Relaxed structures from a DFT study of Ni on B's site at the perfect screw dislocation in BN (F-43m)

They can include metastable forms and reference structures, such as a clean host or a free molecule. Learned potentials proposed many of the starting structures, and made any amorphous part.

The defect in the dipole's cell (B287N288Ni, net moment 1 μB), relaxed in r2SCAN:
576
Lattice="13.5706 -12.5353 1.2763 13.1723 12.5353 -1.2763 0 0 10.2107" pbc="T T T"
B 9.374 6.498 -0.492
N 9.374 8.046 -0.477
N 10.878 3.885 -0.357
N 16.783 6.029 -0.352
B 18.261 6.559 -0.424
B 10.854 8.569 -0.358
N 15.317 3.929 -0.269
B 12.353 4.417 -0.314
B 16.784 4.47 -0.32
N 12.347 5.979 -0.342
B 13.821 6.517 -0.315
N 13.815 8.079 -0.293
B 15.284 8.619 -0.282
N 10.854 10.119 -0.285
N 13.874 1.821 -0.153
B 15.328 2.365 -0.186
N 15.268 10.186 -0.206
B 12.308 10.664 -0.19
N 12.475 -0.291 0.033
N 16.861 -0.239 0.025
B 9.507 0.196 0.012
B 2.744 0.282 0.019
B 13.915 0.253 -0.015
B 16.919 -1.813 0.191
B 7.049 0.39 0.243
N 2.706 1.85 0.168
B 4.157 2.398 0.25
N 11.047 -2.399 0.257
N 8.152 -0.383 0.251
N 4.158 3.952 0.339
N 19.919 -2.359 0.436
N 9.572 -4.48 0.464
B 19.935 -3.912 0.494
B 8.084 -1.855 0.487
N 7.129 1.866 0.503
N 21.984 3.944 0.549
B 5.637 4.476 0.454
B 7.131 6.537 0.592
B 21.431 -1.874 0.715
B 21.901 2.448 0.696
B 6.573 -3.894 0.772
N 6.571 -2.331 0.819
N 21.38 -0.424 0.839
N 20.46 1.899 0.844
B 8.649 2.333 0.789
N 8.64 3.894 0.758
B 19.001 4.486 0.839
N 10.121 5.97 0.833
N 19.008 6.036 0.81
N 5.086 -4.416 0.87
N 17.528 3.955 0.948
B 10.128 4.411 0.858
B 11.602 6.497 0.91
B 16.039 6.544 0.944
N 11.6 8.054 0.932
B 20.358 0.39 1.043
Ni 22.969 0.448 1.004
B 17.526 2.398 1.039
N 13.103 3.903 0.997
B 14.571 4.442 0.994
N 14.566 6.005 0.964
N 16.033 8.107 0.964
B 13.07 8.593 0.991
B 3.554 -1.808 1.08
N 11.661 1.797 1.079
N 16.077 1.849 1.116
B 13.119 2.337 1.08
N 13.059 10.156 1.068
B 14.514 10.701 1.11
N 25.856 -0.305 1.222
N 3.5 -0.235 1.249
N 10.291 -0.318 1.346
N 14.669 -0.264 1.303
N 19.022 -0.207 1.316
B 0.55 0.248 1.281
B 11.718 0.225 1.268
B 4.923 0.324 1.329
B 16.108 0.281 1.258
B 14.707 -1.832 1.434
N 11.834 -10.763 1.485
B 13.308 -10.207 1.487
N 13.252 -2.373 1.472
N 17.681 -2.332 1.544
B 10.299 -1.876 1.53
N 4.906 1.88 1.522
N 13.293 -8.635 1.564
B 14.766 -8.094 1.564
N 14.76 -6.53 1.59
B 11.799 -6.028 1.641
B 16.235 -5.993 1.611
N 11.795 -4.472 1.611
N 16.228 -4.431 1.587
B 13.265 -3.936 1.553
B 17.703 -3.901 1.624
B 19.149 -1.8 1.57
B 10.324 -8.107 1.708
N 10.316 -6.553 1.722
N 8.836 -2.414 1.709
B 6.366 2.412 1.704
N 19.21 -6.508 1.751
B 8.827 -3.944 1.783
N 22.71 2.034 1.812
N 6.387 3.947 1.778
N 20.7 -4.441 1.855
B 7.884 4.441 1.945
B 21.229 4.489 1.936
N 7.884 5.996 1.937
B 7.322 -5.985 1.965
N 7.327 -4.434 1.968
B 22.2 -3.938 2.023
N 22.207 -2.392 2.076
N 19.744 3.97 2.082
B 9.374 6.504 2.057
B 18.261 6.562 2.132
N 9.375 8.057 2.071
B 4.337 -3.895 2.202
B 5.788 -1.791 2.249
N 9.428 1.779 2.227
B 19.714 2.431 2.169
N 10.878 3.885 2.194
B 12.354 4.418 2.238
B 16.784 4.471 2.235
N 12.348 5.98 2.209
N 16.783 6.03 2.202
B 13.821 6.517 2.237
B 10.853 8.581 2.188
N 4.319 -2.325 2.28
B 23.67 -1.853 2.255
N 18.266 1.886 2.328
B 10.896 2.316 2.278
N 15.317 3.929 2.284
N 13.817 8.08 2.259
B 15.286 8.62 2.27
N 10.854 10.138 2.268
N 15.269 10.187 2.346
N 13.875 1.821 2.4
B 15.328 2.365 2.368
B 12.311 10.677 2.363
N 1.305 -0.265 2.52
N 23.727 -0.304 2.518
N 5.698 -0.204 2.53
B 13.915 0.254 2.539
B 18.277 0.323 2.513
N 12.476 -0.29 2.587
N 16.858 -0.236 2.586
B 9.507 0.196 2.565
B 25.115 0.233 2.564
B 2.744 0.283 2.571
N 14.07 -10.715 2.711
B 15.526 -10.169 2.744
B 12.503 -1.855 2.726
B 16.92 -1.809 2.746
N 2.707 1.851 2.719
N 15.514 -8.605 2.828
N 14.012 -4.449 2.84
B 15.481 -3.913 2.831
N 11.048 -2.397 2.81
N 15.462 -2.348 2.753
N 8.153 -0.382 2.803
B 7.049 0.39 2.795
B 4.158 2.399 2.801
B 11.063 -10.143 2.912
N 11.081 -8.605 2.932
B 12.556 -8.097 2.876
B 16.984 -8.065 2.88
N 12.547 -6.54 2.896
N 16.982 -6.507 2.908
B 14.02 -6.009 2.867
B 11.051 -3.95 2.899
N 4.159 3.953 2.891
B 9.57 -6.018 3.048
B 18.463 -5.98 2.98
N 9.573 -4.475 3.018
N 18.459 -4.419 2.957
B 19.947 -3.896 3.048
N 19.942 -2.329 2.993
B 8.084 -1.854 3.04
B 5.637 4.477 3.006
N 7.13 1.867 3.055
B 21.998 2.418 3.13
N 21.984 3.968 3.139
B 7.13 6.537 3.144
N 8.072 -6.512 3.184
B 6.573 -3.891 3.327
B 21.457 -1.839 3.294
B 8.649 2.333 3.341
N 8.64 3.894 3.31
N 5.087 -4.414 3.424
N 6.572 -2.33 3.372
N 20.484 1.899 3.376
B 10.128 4.411 3.409
B 19 4.491 3.4
N 10.121 5.971 3.382
N 19.006 6.041 3.368
N 21.534 -0.361 3.51
N 13.103 3.902 3.549
N 17.526 3.958 3.505
B 14.571 4.442 3.547
N 14.566 6.005 3.516
B 11.602 6.497 3.459
B 16.039 6.544 3.497
N 11.6 8.056 3.479
N 16.034 8.107 3.516
B 13.071 8.593 3.541
B 3.555 -1.807 3.632
B 20.425 0.407 3.578
N 11.662 1.797 3.632
B 13.119 2.337 3.633
B 17.524 2.401 3.596
N 13.061 10.158 3.618
N 16.076 1.851 3.671
B 14.517 10.702 3.662
N 25.873 -0.286 3.79
N 3.501 -0.235 3.801
B 11.718 0.225 3.821
B 22.889 0.212 3.781
B 0.559 0.256 3.84
B 16.108 0.283 3.814
N 10.291 -0.318 3.899
N 14.669 -0.263 3.858
N 19.074 -0.2 3.856
B 4.924 0.324 3.882
N 11.861 -10.715 4.049
B 13.319 -10.186 4.036
N 13.253 -2.372 4.025
B 14.708 -1.83 3.987
N 13.303 -8.62 4.116
B 14.771 -8.086 4.117
N 14.765 -6.524 4.143
N 16.232 -4.427 4.139
B 13.267 -3.933 4.106
N 17.691 -2.325 4.097
B 10.299 -1.875 4.084
B 19.164 -1.792 4.124
N 4.907 1.88 4.075
B 11.801 -6.022 4.197
B 16.238 -5.989 4.163
N 11.797 -4.467 4.165
B 17.709 -3.896 4.176
N 22.787 1.811 4.21
B 10.317 -8.083 4.281
N 10.318 -6.54 4.281
N 19.211 -6.507 4.303
B 8.827 -3.941 4.338
N 8.837 -2.413 4.262
B 6.366 2.412 4.257
N 6.387 3.946 4.33
N 20.701 -4.442 4.407
B 7.321 -5.978 4.528
N 7.326 -4.43 4.525
B 7.883 4.439 4.497
B 21.246 4.474 4.473
N 7.883 5.993 4.489
B 22.199 -3.945 4.577
N 22.209 -2.411 4.636
N 19.75 3.963 4.633
B 9.374 6.498 4.609
N 9.376 8.046 4.623
B 19.734 2.422 4.705
N 10.878 3.885 4.746
B 18.261 6.561 4.687
B 10.856 8.569 4.737
B 4.337 -3.894 4.756
N 4.32 -2.325 4.833
B 23.674 -1.879 4.816
B 5.789 -1.791 4.803
N 9.428 1.779 4.779
B 10.895 2.316 4.831
N 15.316 3.93 4.838
B 12.354 4.417 4.789
B 16.784 4.471 4.789
N 12.348 5.977 4.759
N 16.783 6.031 4.756
B 13.821 6.516 4.789
N 13.817 8.079 4.809
B 15.286 8.619 4.822
N 10.857 10.123 4.813
N 18.275 1.883 4.876
B 15.328 2.366 4.922
N 15.271 10.186 4.898
B 12.313 10.67 4.909
N 23.671 -0.316 5.004
N 13.875 1.822 4.954
N 1.312 -0.263 5.073
N 12.476 -0.29 5.14
N 5.699 -0.204 5.083
N 16.871 -0.235 5.134
B 9.507 0.197 5.118
B 25.099 0.226 5.098
B 2.748 0.284 5.124
B 13.916 0.254 5.093
B 18.298 0.325 5.059
N 14.078 -10.708 5.262
B 15.53 -10.166 5.297
N 15.465 -2.347 5.305
B 12.503 -1.855 5.279
B 16.926 -1.808 5.298
B 7.049 0.39 5.347
N 2.71 1.852 5.272
B 11.087 -10.202 5.411
N 15.517 -8.602 5.381
B 12.552 -8.106 5.429
B 16.985 -8.064 5.433
N 12.545 -6.544 5.449
B 14.02 -6.011 5.42
N 14.013 -4.449 5.393
B 15.483 -3.912 5.383
N 11.048 -2.396 5.364
N 8.153 -0.382 5.356
B 4.159 2.398 5.354
N 4.159 3.952 5.444
N 11.074 -8.632 5.481
N 16.983 -6.506 5.461
B 18.463 -5.981 5.532
N 18.459 -4.42 5.51
B 11.051 -3.949 5.453
N 19.944 -2.336 5.549
B 9.569 -6.016 5.606
N 9.573 -4.473 5.573
B 19.947 -3.901 5.601
B 8.084 -1.853 5.594
N 7.129 1.866 5.608
B 22.024 2.338 5.621
B 5.636 4.475 5.559
N 8.073 -6.513 5.743
N 22.005 3.908 5.656
B 7.129 6.531 5.697
B 6.573 -3.891 5.883
N 6.571 -2.329 5.927
B 21.457 -1.86 5.855
N 20.499 1.871 5.913
B 8.648 2.332 5.893
N 8.639 3.892 5.862
B 19.007 4.481 5.947
N 10.121 5.965 5.935
N 19.008 6.035 5.92
N 5.086 -4.414 5.978
B 10.128 4.409 5.962
B 11.603 6.49 6.009
N 11.603 8.042 6.027
N 21.528 -0.385 6.076
B 20.424 0.387 6.139
B 17.532 2.397 6.146
N 13.102 3.903 6.102
N 17.529 3.954 6.057
B 14.57 4.442 6.1
N 14.565 6.005 6.069
B 16.038 6.544 6.05
N 16.033 8.107 6.07
B 13.072 8.587 6.091
B 3.556 -1.807 6.185
N 11.661 1.797 6.185
N 16.08 1.85 6.223
B 13.119 2.338 6.186
N 13.064 10.151 6.165
B 14.518 10.699 6.212
N 25.862 -0.296 6.327
B 22.887 0.186 6.319
N 14.673 -0.263 6.409
N 3.503 -0.235 6.354
N 19.075 -0.209 6.412
B 11.717 0.225 6.373
B 0.557 0.252 6.385
B 4.925 0.324 6.435
B 16.115 0.282 6.365
B 14.71 -1.831 6.539
N 10.291 -0.318 6.452
N 11.865 -10.734 6.588
B 13.321 -10.194 6.584
N 13.253 -2.373 6.578
N 17.69 -2.329 6.649
B 10.299 -1.876 6.637
N 4.906 1.879 6.628
N 13.301 -8.627 6.668
B 14.77 -8.089 6.669
N 14.763 -6.526 6.695
B 11.799 -6.03 6.749
B 16.237 -5.991 6.716
N 11.796 -4.472 6.717
N 16.231 -4.428 6.692
B 13.266 -3.935 6.659
B 17.708 -3.899 6.729
B 19.163 -1.8 6.679
N 22.804 1.772 6.724
B 10.322 -8.114 6.82
N 10.317 -6.555 6.832
N 8.836 -2.413 6.816
B 6.365 2.411 6.81
N 19.21 -6.51 6.856
B 8.827 -3.943 6.892
N 6.386 3.944 6.883
N 20.7 -4.451 6.959
B 7.882 4.437 7.05
B 21.255 4.437 7.013
N 7.881 5.988 7.042
B 7.326 -5.988 7.078
N 7.326 -4.433 7.079
B 22.2 -3.962 7.129
N 22.211 -2.434 7.184
N 19.758 3.946 7.18
B 9.373 6.492 7.163
B 18.261 6.559 7.236
N 9.375 8.033 7.175
B 4.336 -3.895 7.309
N 9.427 1.779 7.332
B 19.744 2.406 7.257
N 10.878 3.884 7.3
B 12.353 4.417 7.343
B 16.784 4.47 7.339
N 12.347 5.978 7.314
N 16.782 6.029 7.308
B 13.82 6.516 7.343
B 10.859 8.549 7.283
N 10.865 10.082 7.347
N 4.319 -2.325 7.386
B 23.68 -1.907 7.354
B 5.788 -1.791 7.356
N 18.283 1.875 7.429
B 10.895 2.316 7.384
N 15.316 3.929 7.389
N 13.815 8.078 7.363
B 15.285 8.619 7.375
N 23.685 -0.349 7.511
N 13.874 1.821 7.505
B 15.329 2.365 7.473
N 15.269 10.185 7.451
B 12.317 10.653 7.456
N 1.312 -0.266 7.621
N 5.698 -0.204 7.636
B 25.108 0.21 7.632
B 13.916 0.253 7.644
B 18.302 0.317 7.614
N 12.475 -0.291 7.692
N 16.873 -0.238 7.688
B 9.506 0.196 7.671
B 2.747 0.282 7.675
N 14.079 -10.714 7.813
B 15.53 -10.169 7.848
B 12.502 -1.856 7.831
N 2.707 1.85 7.825
B 11.094 -10.223 7.944
N 15.515 -8.605 7.933
N 14.011 -4.452 7.945
B 15.481 -3.915 7.936
N 11.047 -2.399 7.916
N 15.464 -2.349 7.857
B 16.924 -1.811 7.851
N 8.153 -0.382 7.909
B 7.049 0.39 7.901
B 4.157 2.397 7.908
N 11.075 -8.648 8.03
B 12.549 -8.115 7.98
B 16.983 -8.067 7.985
N 12.543 -6.551 8.002
N 16.981 -6.509 8.013
B 14.017 -6.015 7.973
B 11.05 -3.954 8.005
N 4.157 3.951 7.997
B 18.461 -5.984 8.085
N 9.572 -4.481 8.125
N 18.456 -4.425 8.062
N 19.94 -2.346 8.1
B 8.084 -1.854 8.146
B 5.635 4.473 8.112
B 9.57 -6.03 8.154
B 19.944 -3.909 8.153
N 7.129 1.866 8.161
B 22.019 2.309 8.2
N 22.01 3.884 8.211
B 7.126 6.528 8.249
N 8.08 -6.537 8.287
B 6.573 -3.893 8.433
B 21.455 -1.88 8.395
B 8.648 2.332 8.447
N 8.639 3.892 8.416
N 5.086 -4.415 8.53
N 6.571 -2.33 8.479
N 20.507 1.855 8.48
B 10.128 4.41 8.516
B 19.004 4.479 8.493
N 10.121 5.967 8.491
N 19.008 6.032 8.468
N 21.539 -0.409 8.588
N 17.529 3.952 8.606
N 14.565 6.005 8.622
B 11.602 6.493 8.568
B 16.038 6.543 8.602
N 11.6 8.047 8.588
N 16.032 8.107 8.622
B 13.069 8.588 8.648
B 3.554 -1.808 8.738
B 20.437 0.365 8.713
N 11.661 1.797 8.737
B 13.119 2.337 8.738
B 17.53 2.395 8.696
N 13.102 3.903 8.655
B 14.57 4.442 8.652
N 13.059 10.151 8.722
B 22.909 0.12 8.802
N 16.078 1.849 8.773
B 14.514 10.699 8.767
N 25.877 -0.31 8.863
N 3.501 -0.235 8.907
B 0.561 0.246 8.934
B 11.717 0.224 8.926
B 16.111 0.28 8.915
N 10.29 -0.318 9.004
N 14.669 -0.265 8.96
N 19.078 -0.218 8.972
B 4.923 0.324 8.988
N 11.872 -10.749 9.13
B 13.32 -10.202 9.133
N 13.251 -2.375 9.13
B 14.707 -1.833 9.091
N 13.298 -8.633 9.221
B 14.767 -8.093 9.222
N 14.761 -6.53 9.248
N 16.228 -4.431 9.244
B 13.264 -3.938 9.211
N 17.685 -2.333 9.201
B 10.298 -1.877 9.189
B 19.16 -1.809 9.234
N 4.905 1.879 9.181
B 11.797 -6.035 9.301
B 16.235 -5.994 9.268
N 11.794 -4.475 9.27
B 17.704 -3.902 9.281
N 22.849 1.7 9.257
B 10.323 -8.129 9.369
N 10.317 -6.564 9.383
N 19.207 -6.514 9.409
B 8.827 -3.946 9.441
N 8.836 -2.415 9.367
B 6.365 2.411 9.363
N 6.386 3.945 9.436
N 20.694 -4.458 9.512
B 7.325 -5.992 9.622
N 7.327 -4.437 9.626
B 7.883 4.439 9.604
B 21.24 4.457 9.556
N 7.882 5.992 9.596
B 22.193 -3.97 9.68
N 22.2 -2.452 9.729
N 19.75 3.954 9.727
B 19.729 2.418 9.809
B 4.336 -3.895 9.861
N 4.319 -2.325 9.938
B 23.688 -1.962 9.883
B 5.788 -1.792 9.908
N 23.745 -0.485 9.928
N 9.428 1.779 9.885
B 10.895 2.316 9.937
N 18.274 1.876 9.977
N 1.306 -0.267 10.176
N 5.698 -0.204 10.189
B 25.117 0.167 10.17
B 18.286 0.314 10.166
N 14.07 -10.719 10.369
B 15.525 -10.171 10.403
N 15.461 -2.35 10.41
B 12.502 -1.856 10.383
B 11.096 -10.244 10.49
N 15.512 -8.607 10.487
B 12.546 -8.121 10.533
B 16.982 -8.068 10.538
B 14.016 -6.017 10.525
N 14.01 -4.453 10.498
B 15.479 -3.916 10.488
N 11.069 -8.658 10.584
N 12.541 -6.554 10.554
N 16.979 -6.511 10.566
B 18.459 -5.986 10.638
N 18.451 -4.429 10.615
B 11.05 -3.953 10.557
B 9.57 -6.027 10.701
N 8.076 -6.529 10.832
